Simulation summary

Compound & Symmetry & Theory & Theoretical band gap [eV] \\
\hline
Pb$_{3}$Mg$_{2}$GeV$_{2}$O$_{12}$ & I4$_{1}$/acd & r2SCAN+U & 2.41 \\
PtGa$_{2}$GeS$_{4}$ & P1 & r2SCAN & 1.42 \\
Al$_{2}$SnO$_{5}$ & Cm & HSEsol & 4.93 \\
BeZnSi2P4 & I-4 & HSE06 & 1.97 \\
Cu$_{3}$Ga$_{2}$AlO$_{6}$ & P6$_{3}$/mcm & r2SCAN+U & 1.96 \\
Sb$_{2}$O$_{2}$ClF & P$\bar{1}$ & r2SCAN+rVV10 & 3.33 \\
BeGeAs$_{2}$ & Pmc2$_{1}$ & r2SCAN & 0.32 \\
Si$_{7}$N$_{9}$ & P2$_{1}$/m & r2SCAN & 1.94 \\
RbBaSb & Pnma & HSE06 & 1.28 \\
ordered In$_{0.5}$Al$_{0.5}$S & I$\bar{4}$2d & r2SCAN & 1.91 \\
ZnSc$_{26}$N$_{27}$ & Fm$\bar{3}$m & r2SCAN & 0.00 \\
Ti$_{4}$NbCN$_{4}$ & P6$_{3}$/mmc & r2SCAN & 0.00 \\
Os3P3Te2Se & P21/c & HSE06 & 1.98 \\
Li$_{2}$Ti$_{3}$Pd$_{2}$AuIn$_{3}$ & P3m1 & HSEsol & 0.71 \\
MoAs$_{2}$Te$_{2}$ & R3m & HSE06 & 0.96 \\
irarsite (IrAsS) & P213 & DD-r2SCANH with spin-orbit coupling & 2.18 \\